Simulation summary

Crystal  Symmetry  System  Method  Result
L12 Ni3Fe  -  under biaxial strain of -1.2% in the (001) plane  EAM (force field)  energy relative to the unstrained cell 1.682 meV/atom; mean in-plane stress, positive in tension -2.111 GPa
ZrTiTe4  P2/m  under uniaxial strain of -1% in the [001] direction  HSE06+D3(BJ)  energy relative to the unstrained cell 0.770 meV/atom; uniaxial stress, positive in tension -0.932 GPa
MgCdZn3S5  R3m  -2% uniaxial strain along [1-100]  MACE-MPA-0 (machine-learned potential)  energy relative to the unstrained cell 1.844 meV/atom; uniaxial stress, positive in tension -1.322 GPa
GaSiO3  P-31m  +2.25% shear strain between [0001] and [11-20]  MACE-MPA-0+D3(BJ) (machine-learned potential)  energy relative to the unstrained cell 0.586 meV/atom; shear stress 0.715 GPa
Zn4SSe3  Cm  -1.5% biaxial strain parallel to (001), zero out-of-plane strain  r2SCAN meta-GGA  energy relative to the unstrained cell 4.980 meV/atom; mean in-plane stress, positive in tension -2.510 GPa
CdZn3Se3Te  P3m1  +0.75% uniaxial strain along [11-20]  DFT (PBEsol)  energy relative to the unstrained cell 0.189 meV/atom; uniaxial stress, positive in tension 0.374 GPa
Al2AsSb  P-4m2  -2.4% biaxial strain in the (001) plane  rSCAN  energy relative to the unstrained cell 10.19 meV/atom; mean in-plane stress, positive in tension -2.661 GPa
MgLu2GeO6  R3  +2.4% biaxial strain parallel to (0001), zero out-of-plane strain  r2SCAN+SOC  energy relative to the unstrained cell 17.38 meV/atom; mean in-plane stress, positive in tension 9.953 GPa
InGa4PAs4  R3m  under biaxial strain of -0.75% in the (0001) plane  r2SCAN meta-GGA  energy relative to the unstrained cell 1.328 meV/atom; mean in-plane stress, positive in tension -1.232 GPa
B4PAs2Sb  R3m  under biaxial strain of +0.5% in the (11-20) plane  r2SCAN meta-GGA  energy relative to the unstrained cell 0.770 meV/atom; mean in-plane stress, positive in tension 1.714 GPa
MgCd2S2Te  P3m1  under biaxial strain of +4.5% in the (0001) plane  DFT-LDA  energy relative to the unstrained cell 28.68 meV/atom; mean in-plane stress, positive in tension 3.900 GPa
TiMo3Si2C6  P3m1  uniaxially strained by +1.5% along [0001], zero transverse strain  MACE-MPA-0 (machine-learned potential)  energy relative to the unstrained cell 1.900 meV/atom; uniaxial stress, positive in tension 3.337 GPa
CdZn4SeTe4  R3m  +2.4% biaxial strain parallel to (10-10), zero out-of-plane strain  r2SCAN meta-GGA  energy relative to the unstrained cell 11.43 meV/atom; mean in-plane stress, positive in tension 2.523 GPa
CaMg2Bi2  P-3m1  under biaxial strain of -0.75% in the (0001) plane  vdW-DF3-opt2  energy relative to the unstrained cell 0.923 meV/atom; mean in-plane stress, positive in tension -0.658 GPa
hexagonal-diamond Ge  P6_3/mmc  under uniaxial strain of +1% in the [1-100] direction  vdW-DF3-opt2  energy relative to the unstrained cell 0.684 meV/atom; uniaxial stress, positive in tension 1.054 GPa
MnCo  Pmma  +1% biaxial strain in the (001) plane, other dimensions held  MEAM (force field)  energy relative to the unstrained cell 2.706 meV/atom; mean in-plane stress, positive in tension 3.711 GPa